First-principles data

[PBEsol ΔSCF on r2SCAN+rVV10 geometries] bare a-InGaZnO₄ surface, surface Ga atom (bonded to 3 O, and to O of the adsorbate; 2.0 Å below the adsorbate-free surface's top heavy atom) beside intact adsorbed hexafluoroacetylacetone (enol), coverage 0.86 per nm² (remark: its lab check passed, but had no case like this; one small patch, and a learned potential made the glass; at best metastable, as a reacted form is lower; a bond of the surface opens): core-level Ga 2p3/2 binding-energy shift (relative to the substrate's own line) = 0.66 eV